Computed values

| compound | symmetry | case | functional | calculated bandgap energy [eV] |
|---|---|---|---|---|
| Hg2Cd4SeTe5 | P3m1 | on the lattice of Hg2Zn4SeTe5 | HSE06 hybrid DFT | 0.55 |
| CSi11 | Pmm2 | - | HSE06 hybrid DFT | 0.34 |